[r2SCAN meta-GGA] gallium arsenide in F-43m, no. 216, Cu interstitial at the As-core Lomer dislocation, Burgers vector 1/2⟨110⟩, line along ⟨110⟩, glide plane (001), core structure: 5/7 ring, one defect per 16.0 Å of line (remark: the crystal between the cell's cores is strongly sheared): nearest-neighbour distance of Cu in the bulk, charge state +1 = 2.49 angstrom, Löwdin charge of Cu in the bulk, charge state +1 = 0.84 e